PBEsol ΔSCF on HSE06 geometries run on HfO₂ on Al₂O₃ (both amorphous), Al atom (bonded to 3 O at 1.76 to 1.80 Å and 1 Al at 2.72 Å; 1.6 Å from the defect's centre; 3.1 Å into the amorphous Al2O3 from the interface) at an O vacancy (charge 0; 3.1 Å into the amorphous Al2O3 from the interface) in a stack (remark: atoms' shifts narrowly missed their lab check; one small model of the interface; the frozen core made Al's shifts 12% off in test molecules) finished: Al 2p core-level shift relative to the same atom in the defect-free structure = -0.44 eV, contribution of initial-state effects to the aluminum 2p XPS shift compared with the same atom without the defect = 0.04 eV, final-state contribution to the Al 2p core-level shift relative to the same atom without the defect = -0.48 eV
r2SCAN+rVV10 run on hydroxylated α-Al2O3(0001), with 15.3 bridging OH per nm², reaction O-H* + Si(OMe)4 → O-Si(OMe)3* + MeOH (first ligand exchange), 1.37 nm² cell finished: length of the new silicon–oxygen bond in the reaction product = 1.60 Å
r2SCAN molecular dynamics run on trigonal α-quartz SiO₂ (0001), bare and siloxane-reconstructed, then loaded with HCl at 3.5 per square nanometre, recoil ejection of OH from the surface, COM kick to OH along the outward normal, E_recoil = 6.983 eV, 1 O-Si bond to slab, group's O at depth 0.72 Å from topmost atom, A_cell = 1.44 nm², T = 0 K, one run finished: displacement of the most displaced slab atom as the departing OH clears the surface = 0.46 Å
r2SCAN on HSE06 geometries run on monoclinic zirconium(IV) oxide, Cr substitutional on Zr (Cr_Zr), charge +1, spin 1/2, about C1 symmetry, nucleus: O with 1 Cr at 2.03 Å and 3 Zr at 2.18 to 2.55 Å, 2.03 Å from the atom with the most spin finished: ¹⁷O CQ = -3.44 MHz, integrated spin magnetization in the atom's Voronoi volume = 0.001 electrons
transition-state theory on r2SCAN+rVV10 run on single Cr adatom at a close-packed step on vicinal Ag(100) (remark: this method missed its lab check on barriers; the prefactor is assumed, and may be tenfold off) finished: kex,down per path (T = 25 °C) = 100000 s⁻¹, kex,down per path (T = 100 °C) = 3.4e+06 s⁻¹, kex,down per path (T = 250 °C) = 1.8e+08 s⁻¹, kex,down per path (T = 400 °C) = 1.6e+09 s⁻¹
r2SCAN+rVV10 run on an O vacancy near the interface of amorphous La2O3 on amorphous SiO2, 2.4 Å into the amorphous La2O3 from interface 1, total charge 0, reaction: the O vacancy + H2 → 2 H on its cations (remark: one path at one site in one model; the start was held apart, and is no minimum; a lower spin state wasn't relaxed; not checked against measurements) finished: energy change of the reaction (products minus reactants) = -1.59 eV
LAK on r2SCAN geometries run on amorphous oxide of In and Zn in the atomic ratio 2:1, O atom (neighbours Zn at 2.07 Å (which has 4 O), In at 2.10 Å (3 O), In at 2.13 Å (5 O), In at 2.27 Å (6 O); 4.04 Å from the defect) at an O vacancy holding one H (charge 0; as H on metal; the missing O was bonded to 3 In; nearest metals In at 2.1 Å, In at 2.2 Å, In at 2.8 Å, In at 2.9 Å and In at 3.5 Å) (remark: not checked against measurements; a learned potential made the glass; the structure isn't a minimum in HSE06; this form is never the stable one in HSE06) finished: ¹⁷O Fermi contact term = -65.0 MHz, principal ¹⁷O hyperfine coupling constant of smallest magnitude = -47.0 MHz, ¹⁷O hyperfine tensor eigenvalue of second-largest magnitude = -47.0 MHz, largest-magnitude principal component of the oxygen-17 hyperfine interaction = -99.0 MHz
r2SCAN+rVV10//rev-vdW-DF2 run on step HCOOH* → HCO* + OH* on the (110) surface of molybdenum precovered with 2.3 (EtCp) per nm², simulation cell of 1.75 nm² in the surface plane (remark: the same calculation in rev-vdW-DF2 missed its lab check on clean surfaces' barriers; the clean surface's cell may differ in width) finished: ΔETS relative to the clean surface (gas-phase reference for both) = 0.16 eV
ωB97M-V//ωB97X-D3(BJ) run on gas-phase dissociation Nb(O)Et3⁻ → NbEt3⁻ (rearranged) + O (remark: not checked against measurements) finished: E_diss at 0 K = 8.00 eV
optB88-vdW//rev-vdW-DF2 run on SiI(ads) → I(ads) + Si(ads) on CoSi₂(110) (Co/Si termination) (remark: not checked against measurements) finished: ΔrE for separately adsorbed species = 0.00 eV
PBEsol on HSE06 geometries run on zinc-blende Si₀.₅Ge₀.₅ in F-43m, vanadium interstitial, an ordered alloy, charge 0, spin 1/2, about C3v symmetry, nucleus: Si with 4 Ge at 2.39 to 2.40 Å, 4.6 Å from the atom with the most spin, mean of 6 alike (remark: the ground state is unsure) finished: integrated spin magnetization in the atom's Voronoi volume = 0.001 electrons
dielectric-dependent r2SCAN hybrid on r2SCAN geometries run on InP in F-43m, S on P's site at the In core of the 30° Shockley partial, Burgers vector 1/6⟨112⟩, line along ⟨110⟩, glide plane (111), core structure: glide set, with its core atoms paired along the line, one defect per 16.7 Å of line (remark: the same calculation in r2SCAN missed its lab check in Si; includes the potential of a charged line, which depends on the cell) finished: Eb to the dislocation (q = +1, Eb > 0 attractive) = 0.38 eV
r2SCAN+rVV10 run on monoclinic HfO₂(-111) hydroxylated to 2.3 terminal OH/nm² and 2.3 bridging OH/nm², with 2.3 H₂O/nm², reaction O-H* + MoO2Cl2 → O-MoO2Cl* + HCl (first ligand exchange), periodic cell with a 1.31 nm² cross section (remark: this method missed its lab check on barriers; other bonds change too; the saddle covers only part of the step) finished: transition-state energy above the adsorbed reactants = 0.72 eV, relative energy of the TS (separated reactants = 0) = -1.60 eV, reverse reaction barrier, measured from an intermediate = 0.83 eV, overall energy barrier including desorption (largest rise from any state to a subsequent one) = 1.05 eV
LAK ΔSCF on r2SCAN geometries run on amorphous In2O3, O atom (of a hydroxyl; neighbours In at 2.21 Å (which has 6 O), In at 2.24 Å (6 O), In at 2.25 Å (6 O); H at 0.969 Å; 0.97 Å from the defect) at two interstitial H from a split H2 (charge 0; as one H on metal and a hydroxyl; the metals nearest to either H are In at 1.7 Å, In at 2.7 Å, In at 2.8 Å, In at 2.9 Å and In at 3.2 Å) (remark: a learned potential made the glass; includes a lasting rearrangement of the glass) finished: O 1s XPS binding energy shift vs. the mean over O atoms in the defect-free film = 2.03 eV
DD-r2SCAN run on zinc-blende ZnS in F-43m, Ni substitutional on Zn (Ni_Zn), minimum-energy configuration at every charge state (remark: not checked against measurements) finished: E(0/-) - E_VBM = 2.79 eV, d(ET − EV)/dp, 0/-1 level = -20 meV/GPa, d[EC − ε(0/-1)]/dP = 82 meV/GPa [experiment: ZnS (phase not stated): defect level above the valence band = 2.48 eV (for Ni, single acceptor (0/-))]
rev-vdW-DF2 run on H-passivated Si(100)-2×1 surface made up of H–Si–Si–H dimers, band of the C-C stretch of CH2 bonded to C and Si (mixed with the C-C stretch of CH3 bonded to C; rock of CH3 bonded to C; the lower in wavenumber of 2 such; one mode per cell) at the reacting site after the step Si-H* + Si(nPr)Cl3 → Si-Si(nPr)Cl2* + HCl, lateral cell size 1.2 nm² (remark: the product may have lower forms) finished: d_avg of the bonds involved in the stretching mode = 1.536 Å
optB88-vdW//rev-vdW-DF2 run on decomposition of surface-bound SiBrI to surface-bound SiBr and I on Si-terminated ZrSi₂(021) (c < a < b) (remark: the same calculation in rev-vdW-DF2 missed its lab check) finished: activation energy from the adsorbed reactant = 0.15 eV
RPBE//r2SCAN+rVV10 run on amorphous Si₂N₂O surface bearing 1.7 NH₂ groups, 3.4 OH groups and 3.4 NH groups per square nanometer, etch step (*N)(*O)2SiF + HF(g) → (*N)(*O)SiF2 + *OH (HF breaking the Si-O back bond, with a neighbouring group of the surface as the proton's relay), bond cleavage at the Si initially bound to F (1.59 Å), O (1.62 Å), O (1.62 Å) and N (1.70 Å), the broken bond being 1.62 Å long, 1.18 nm² cell (remark: not checked against measurements; one patch of a glass that a learned potential made; one site of one small amorphous model; the surface is metastable, as it has a lower form) finished: E_ads = E(surface + reactant) − E(surface) − E(reactant) = -0.48 eV, reaction energy at the most favourable site found (product relative to separated reactants) = -0.04 eV
r2SCAN run on amorphous indium gallium zinc oxide with an atomic ratio of In:Ga:Zn = 2:1:3, O atom (bonded to 2 In and 2 Zn; 3.57 Å from the defect) at an O vacancy (charge 0; the missing O was bonded to 3 In; nearest metals In at 1.9 Å, In at 2.0 Å, In at 2.6 Å, Ga at 2.7 Å and Ga at 3.2 Å) (remark: such values missed their lab check; a learned potential made the glass) finished: C_Q (e²qQ/h) of ¹⁷O = -1.84 MHz, electric field gradient asymmetry parameter = 0.56
r2SCAN run on amorphous oxide of In and Ga in the atomic ratio 1:1, In atom (bonded to 5 O; to 6 O without the defect; 3.91 Å from the defect) at interstitial H (charge +1; as a hydroxyl; nearest metals In at 2.5 Å, In at 2.6 Å, In at 2.7 Å, Ga at 2.8 Å and Ga at 2.8 Å) (remark: such values missed their lab check, which had only other elements; a learned potential made the glass; includes a lasting rearrangement of the glass) finished: ¹¹⁵In quadrupolar coupling constant C_Q = 313 MHz, electric field gradient asymmetry parameter = 0.40
optB86b-vdW on r2SCAN geometries run on titanium disilicide (TiSi₂) in Cmcm, diffusion of interstitial Al, setting with a shortest and b longest (remark: not checked against measurements) finished: migration barrier within the (010) plane = 1.12 eV, activation energy for migration in three dimensions = 1.88 eV, solution energy at the highest saddle point, relative to bulk Al = 5.24 eV
HSE06 on r2SCAN geometries run on a-InGaZnO₄ (cooling rate 3 K/ps), nearest metal to an H on metal at an O vacancy holding one H (charge -1; with two electrons trapped on metals) (remark: such values missed their lab check, which had only other elements; a learned potential made the glass; some sites may ionize in a larger cell; most sites are probably less stable than at charge +1) finished: mean magnitude of the ¹¹⁵In quadrupolar coupling constant C_Q over 6 sites where that atom is In = 293 MHz, minimum magnitude of the ¹¹⁵In quadrupolar coupling constant C_Q over 6 In sites = 174 MHz, ¹¹⁵In C_Q magnitude (max. of 6 In sites) = 371 MHz, 1σ spread in the magnitude of C_Q(¹¹⁵In) across 6 In sites = 71 MHz
BEEF-vdW + harmonic transition-state theory on rescaled rev-vdW-DF2 geometries and vibrations run on outward diffusion of S at the Si-terminated IrSi(011) surface, axes b < a < c, 1.3 S atoms/nm², from its most stable site 2.15 to 4.3 Å deep to that up to 2.15 Å deep (remark: not checked against measurements; a whole plane shifted sideways, so it may depend on the slab's size) finished: common logarithm of the first-order rate constant (s⁻¹) at 200 °C = -1.2, common logarithm of the first-order rate constant (s⁻¹) at 300 °C = 1.3, common logarithm of the first-order rate constant (s⁻¹) at 400 °C = 3.1
PBEsol on HSE06 geometries run on wurtzite gallium mononitride, Sn–vacancy complex (Sn_Ga–V_Ga), charge 0, spin 1, about Cs symmetry, nucleus: Ga with 4 N at 1.92 to 1.96 Å, 1.92 Å from the atom with the most spin, mean of 2 alike finished: CQ(⁶⁹Ga) = 11.0 MHz, integrated spin magnetization in the atom's Voronoi volume = -0.002 electrons
r2SCAN run on amorphous oxide of In and Zn in the atomic ratio 5:1, O atom (bonded to 4 In; to 3 In without the defect; 3.18 Å from the defect) at an O vacancy (charge +2; the missing O was bonded to 3 In; nearest metals In at 1.9 Å, In at 2.1 Å, In at 3.0 Å, In at 3.6 Å and In at 3.7 Å) (remark: not checked against measurements; a learned potential made the glass; includes a lasting rearrangement of the glass; without the cell's charged background, about 0.2 eV higher per unit of positive charge; with the core hole its sign may differ) finished: initial-state ΔBE(O 1s) vs. the O mean in the defect-free film = 0.07 eV, initial-state O 1s core-level binding energy shift relative to the same atom in the defect-free structure = 0.12 eV
G0W0@ωB97X-D3(BJ)//ωB97X-D3(BJ) run on gaseous Sn(iPr)(NMe2), name: (dimethylamido)(isopropyl)tin (remark: not checked against measurements) finished: IE of occupied level 20, numbered from the top with degenerate levels merged = 27.1 eV
r2SCAN+rVV10 on rescaled r2SCAN geometries run on tungsten mononitride (WN) in Pm-3m, Cl interstitial (Clᵢ), kick-out configuration with Cl on the N site, in equilibrium with 1 bar Cl₂, provided no compound precipitates (remark: not checked against measurements; the lowest interstitial has a host atom off its site, which may take a high barrier to reach; in the undisturbed crystal it would dissolve less, bind to vacancies much more strongly and perhaps move faster) finished: log₁₀ solubility of Cl (Cl/host atomic ratio) at 100 °C = -43.0, log₁₀ solubility of Cl (Cl/host atomic ratio) at 400 °C = -25.7, log₁₀ solubility of Cl (Cl/host atomic ratio) at 800 °C = -17.6
r2SCAN-D4//ωB97X-D3(BJ) run on gas-phase oxygen transfer Ir(EtCp)(CO) + N2O → IrO(EtCp)(CO) + N2 (remark: the same calculation in ωB97M-V missed its lab check on activation energies; strong spin-orbit coupling is left out; a far lower saddle may exist) finished: enthalpy of the singlet transition state for step 1 of 2 relative to the separated reactants at 298 K = -41.2 kJ/mol
HSE06 on r2SCAN geometries run on amorphous indium gallium zinc oxide with an atomic ratio of In:Ga:Zn = 2:3:1, In atom (bonded to 6 O; to 5 O without the defect; 3.54 Å from the defect) at an O vacancy (charge 0; the missing O was bonded to 2 In, 1 Ga and 1 Zn; nearest metals Zn at 1.6 Å, Ga at 1.7 Å, In at 2.4 Å, In at 2.6 Å and In at 3.5 Å) (remark: such values missed their lab check, which had only other elements; a learned potential made the glass; the sign means little, as η is near 1) finished: ¹¹⁵In quadrupolar coupling constant C_Q = -269 MHz
rev-vdW-DF2 run on dissociation of adsorbed CH₃C(O)O into adsorbed CH₂C(O)O and H on Pt(111) (remark: not checked against measurements) finished: ΔrE for separately adsorbed species = 0.61 eV
r2SCAN+rVV10 run on short-circuited capacitor of tetragonal P4mm PbTiO₃(001) with Ru-terminated RuAl(001) electrodes, 16 cation planes thick, ending in TiO2 below and PbO above, CsCl-type RuAl strained to fit the film, abrupt single-domain model, polarized away from the top interface, planes counted from the interface that the polarization points away from (remark: not checked against measurements; the electrode is strained by up to 8.0%) finished: DOS at the Fermi level in cation layer 1 = 0.095 per eV per cation, DOS at the Fermi level in cation layer 2 = 0.041 per eV per cation, DOS at the Fermi level in cation layer 3 = 0.0068 per eV per cation, DOS at the Fermi level in cation layer 4 = 0.0021 per eV per cation, DOS at the Fermi level in cation layer 5 = 0.00026 per eV per cation, DOS at the Fermi level in cation layer 6 = 0.00092 per eV per cation
r2SCAN+rVV10 run on bare Ru(0001), loss peak (mostly the C-H stretch of CH3 bonded to N; the lower in wavenumber of 2 such) in the infrared difference spectrum (after less before, reacting groups only, field normal to the surface, 20 cm-1 line width) of the step SiMe3* → SiMe2* + Me* (earlier: SiMe3(NMe2) dissociates at its bond to NMe2), 1.0 nm² cell (remark: such values missed their lab check in r2SCAN+rVV10; the product may have lower forms) finished: ν̃_harm = 2815 1/cm